Computed values

Crystal & System & Theory & Remark & Initial-state O 1s core-level binding energy shift relative to the O average in the defect-free film [eV] & O 1s binding energy shift in the initial-state approximation, relative to the same atom without the defect [eV] \\
\hline
a-InGaZnO$_{4}$ at a low density of 4.75 g/cm³ & O atom (bonded to 1 In, 1 Ga and 1 Zn; 2.89 Å from the defect) at an O vacancy (charge 0; the missing O was bonded to 2 In and 1 Ga; nearest metals In at 1.5 Å, Ga at 1.7 Å, Zn at 2.5 Å, In at 2.7 Å and Ga at 3.0 Å) & r²SCAN & not checked against measurements; a learned potential made the glass; includes a lasting rearrangement of the glass; with the core hole its sign may differ & -0.15 & -0.17 \\